DFT results

According to HSE06+BSE, VMgO<sub>2</sub> in C2/m has a binding energy of the lowest zero-momentum exciton of 2.735 eV.